First-principles data

According to transition-state theory on optB88-vdW//r2SCAN+rVV10, the reaction O-H* + SiMe3(NHSiMe3) → O-SiMe3* + SiMe3(NH2) (SiMe3(NHSiMe3) = hexamethyldisilazane) on methylated a-SiO2 representing SiOCH, with surface densities of 2.8 nm⁻² for Si-CH3 and 1.4 nm⁻² for OH (1.45 nm² cell, gas at 10 Pa) (remark: r2SCAN+rVV10 missed its lab check on sticking probabilities; one patch of a glass that a learned potential made; the slab may have a lower form) has a log₁₀ of the net reaction rate per surface site (s⁻¹) at 150 °C, side reactions ignored of 1.5, a log₁₀ of the net reaction rate per surface site (s⁻¹) at 250 °C, side reactions ignored of 0.6, a log₁₀ of the net reaction rate per surface site (s⁻¹) at 350 °C, side reactions ignored of 0.0 and a log₁₀ of the net reaction rate per surface site (s⁻¹) at 450 °C, side reactions ignored of -0.4. According to transition-state theory on rev-vdW-DF2//r2SCAN+rVV10, the reaction BuSH → SBu* + H* (by S-H scission; BuSH = butanethiol) on pristine amorphous HfO2 (1.19 nm² cell, gas at 10 Pa) (remark: this method missed its lab check on sticking probabilities; no saddle was found; one patch of a glass that a learned potential made; the product can fall back, so it assumes a further step that takes 1 s) has a log₁₀ of the net reaction rate per surface site (s⁻¹) at 150 °C, side reactions ignored of 4.4, a log₁₀ of the net reaction rate per surface site (s⁻¹) at 250 °C, side reactions ignored of 3.6, a log₁₀ of the net reaction rate per surface site (s⁻¹) at 350 °C, side reactions ignored of 0.8 and a log₁₀ of the net reaction rate per surface site (s⁻¹) at 450 °C, side reactions ignored of -1.2. At the transition-state theory on ωB97M-V//r2SCAN+rVV10 level, the reaction Mo(CO)6 → Mo(CO)5* + CO at a full inhibitor layer of (dimethylamino)dimethyl(octyl)silane (bound by SiMe2(nOct)(NMe2) + H* → SiC10H23* + C2H7N; 2.7 per nm²) on amorphous Al2O3 with 7.2 OH per nm² (1.11 nm² cell, gas at 10 Pa) (remark: not checked against measurements; from a constrained structure, not a true saddle; one patch of a glass that a learned potential made; the final products' energy is unknown; the slab has a lower form; with estimated vibrations) shows a log₁₀ of the net reaction rate per surface site (s⁻¹) at 150 °C, side reactions ignored of -69.3, a log₁₀ of the net reaction rate per surface site (s⁻¹) at 250 °C, side reactions ignored of -56.1 and a log₁₀ of the net reaction rate per surface site (s⁻¹) at 350 °C, side reactions ignored of -47.1. According to transition-state theory on rev-vdW-DF2//r2SCAN+rVV10, the reaction N-H* + HfCl4 → N-HfCl3* + HCl at a full inhibitor layer of benzotriazole (bound by benzotriazole + NH2* → C6H4N3* + NH3; 3.4 per nm²) on NH2/NH-terminated amorphous Si3N4 (4.3 NH2/nm², 4.3 NH/nm²) (1.16 nm² cell, gas at 10 Pa) (remark: not checked against measurements; from a constrained structure, not a true saddle; its edge-sharing tetrahedra may be unusually reactive; one patch of a glass that a learned potential made; the slab has a lower form; with estimated vibrations) has a log₁₀ of the net reaction rate per surface site (s⁻¹) at 150 °C, side reactions ignored of -19.3, a log₁₀ of the net reaction rate per surface site (s⁻¹) at 250 °C, side reactions ignored of -16.0 and a log₁₀ of the net reaction rate per surface site (s⁻¹) at 350 °C, side reactions ignored of -13.7. According to transition-state theory on rev-vdW-DF2//r2SCAN+rVV10, the reaction Mo(NMe2)4 → Mo(NMe2)3* + NMe2* (Mo(NMe2)4 = tetrakis(dimethylamido)molybdenum) at a full inhibitor layer of (dimethylamino)trimethylsilane (bound by SiMe3(NMe2) → SiC5H14N* + ½ H2; 2.0 per nm²) on clean Mo(110) (1.54 nm² cell, gas at 10 Pa) (remark: not checked against measurements; a structure isn't fully relaxed; from a constrained structure, not a true saddle; the final products' energy is unknown; the inhibitors move aside, over an unknown barrier; the top may be a constrained point on the way into the layer; with estimated vibrations) has a log₁₀ of the net reaction rate per surface site (s⁻¹) at 150 °C, side reactions ignored of -39.3, a log₁₀ of the net reaction rate per surface site (s⁻¹) at 250 °C, side reactions ignored of -32.7 and a log₁₀ of the net reaction rate per surface site (s⁻¹) at 350 °C, side reactions ignored of -28.2. At the transition-state theory on r2SCAN+rVV10 level, the reaction Hf(NMe2)4 → C8H23HfN4* + H* (by C-H scission; Hf(NMe2)4 = tetrakis(dimethylamido)hafnium) at a full inhibitor layer of 1-hexyne (bound by BuCCH → C6H9* + ½ H2; 6.3 per nm²) on clean Ru(0001) (1.57 nm² cell, gas at 10 Pa) (remark: not checked against measurements; a surface atom is drawn up, over an unknown barrier; from a constrained structure, not a true saddle; the final products' energy is unknown; with estimated vibrations) shows a log₁₀ of the net reaction rate per surface site (s⁻¹) at 150 °C, side reactions ignored of -75.1, a log₁₀ of the net reaction rate per surface site (s⁻¹) at 250 °C, side reactions ignored of -62.0 and a log₁₀ of the net reaction rate per surface site (s⁻¹) at 350 °C, side reactions ignored of -53.1. According to transition-state theory on r2SCAN+rVV10, the reaction Co(CO)3(NO) → Co(CO)3* + NO* on bare Cu(111) (0.88 nm² cell, gas at 10 Pa) (remark: this method missed its lab check on sticking probabilities; a structure isn't fully relaxed; the product can fall back, so it assumes a further step that takes 1 s; with estimated vibrations) has a log₁₀ of the net reaction rate per surface site (s⁻¹) at 150 °C, side reactions ignored of 2.5, a log₁₀ of the net reaction rate per surface site (s⁻¹) at 250 °C, side reactions ignored of -0.4, a log₁₀ of the net reaction rate per surface site (s⁻¹) at 350 °C, side reactions ignored of -2.4 and a log₁₀ of the net reaction rate per surface site (s⁻¹) at 450 °C, side reactions ignored of -3.8. At the transition-state theory on r2SCAN+rVV10 level, the reaction MoCl5 → MoCl4* + Cl* at a full inhibitor layer of butylamine (bound by BuNH2 → C4H10N* + ½ H2; 6.1 per nm²) on clean W(110) (1.48 nm² cell, gas at 10 Pa) (remark: not checked against measurements; each molecule is taken to wait as the bound ion; from a constrained structure, not a true saddle; the adsorbed precursor is ionized, so this holds only at about one per cell; the final products' energy is unknown; the top may be a constrained point on the way into the layer; with estimated vibrations) shows a log₁₀ of the net reaction rate per surface site (s⁻¹) at 250 °C, side reactions ignored of -13.5, a log₁₀ of the net reaction rate per surface site (s⁻¹) at 400 °C, side reactions ignored of -9.6 and a log₁₀ of the net reaction rate per surface site (s⁻¹) at 550 °C, side reactions ignored of -8.0.